Simulation summary

Compound; Space group; Functional; Remark; DOS within ~0.2 eV of E_F [states/eV per atom]
FeNiB2; Pmn21; PBE; doubtful; 0.432